{"compound": "Re(0001) on BaO-ended BaZrO3(001) (cubic perovskite structure)", "method": "r2SCAN+rVV10", "remark": "the interface didn't stay intact", "separation between the metal and substrate slabs [Å]": 2.50}
{"compound": "In(101) deposited on LaScO3(010)", "method": "r2SCAN+rVV10", "separation between the metal and substrate slabs [Å]": 1.87}
{"compound": "Cu(111) on HfSiO4(101) (zircon structure)", "method": "r2SCAN+rVV10", "separation between the metal and substrate slabs [Å]": 2.29}
{"compound": "Rh(111) on Y2SiO5(−111) (X2 oxyorthosilicate structure)", "method": "r2SCAN+rVV10", "separation between the metal and substrate slabs [Å]": 2.07}
{"compound": "CuZn(110) on BaO-ended BaTiO3(001) (cubic perovskite structure)", "method": "r2SCAN+rVV10", "separation between the metal and substrate slabs [Å]": 2.88}
{"compound": "Au(001) deposited on Pb-terminated PbTiO3(100)", "method": "r2SCAN+rVV10", "separation between the metal and substrate slabs [Å]": 2.65}
{"compound": "Pd(111) deposited on MgAl2O4(001)", "method": "r2SCAN+rVV10", "separation between the metal and substrate slabs [Å]": 2.41}
{"compound": "Mo(110) deposited on Y2Si2O7(110)", "method": "r2SCAN+rVV10", "separation between the metal and substrate slabs [Å]": 1.99}
{"compound": "Fe(110) deposited on ZnTiO3(0001)", "method": "r2SCAN+rVV10", "separation between the metal and substrate slabs [Å]": 1.87}
{"compound": "Re(0001) on MgO(001) (rock salt structure)", "method": "r2SCAN+rVV10", "separation between the metal and substrate slabs [Å]": 2.66}
{"compound": "W(110) deposited on MgGa2O4(001)", "method": "r2SCAN+rVV10", "separation between the metal and substrate slabs [Å]": 2.01}
{"compound": "Na(110) on Ta2O5(100) (B-type pentoxide structure)", "method": "r2SCAN+rVV10", "separation between the metal and substrate slabs [Å]": 1.45}
{"compound": "Pb(001) deposited on baddeleyite-structured HfO2(−111)", "method": "r2SCAN+rVV10", "separation between the metal and substrate slabs [Å]": 2.39}
{"compound": "Ag(001) deposited on Sr-terminated SrHfO3(101)", "method": "r2SCAN+rVV10", "separation between the metal and substrate slabs [Å]": 2.64}
{"compound": "Bi(0001) deposited on GaN(11−20)", "method": "r2SCAN+rVV10", "separation between the metal and substrate slabs [Å]": 2.40}
{"compound": "Os(0001) on MgO(110) (rock salt structure)", "method": "r2SCAN+rVV10", "separation between the metal and substrate slabs [Å]": 2.17}
{"compound": "Rh(111) deposited on CeO2(110)", "method": "r2SCAN+rVV10", "separation between the metal and substrate slabs [Å]": 2.06}
{"compound": "Sn(100) deposited on BaWO4(101)", "method": "r2SCAN+rVV10", "separation between the metal and substrate slabs [Å]": 2.84}
{"compound": "TiN(001) on In2O3(0001) (corundum structure)", "method": "r2SCAN+rVV10", "separation between the metal and substrate slabs [Å]": 2.14}
{"compound": "Co(0001) deposited on LiF(001)", "method": "r2SCAN+rVV10", "separation between the metal and substrate slabs [Å]": 2.78}
{"compound": "Sb(0001) deposited on CaSnO3(001)", "method": "r2SCAN+rVV10", "separation between the metal and substrate slabs [Å]": 2.09}
{"compound": "Cd(0001) on ZrC(110) (rock salt structure)", "method": "r2SCAN+rVV10", "separation between the metal and substrate slabs [Å]": 2.30}
{"compound": "Sb(0001) deposited on baddeleyite-structured ZrO2(111)", "method": "r2SCAN+rVV10", "separation between the metal and substrate slabs [Å]": 2.56}
{"compound": "Ru(0001) deposited on CeO2(110)", "method": "r2SCAN+rVV10", "separation between the metal and substrate slabs [Å]": 1.91}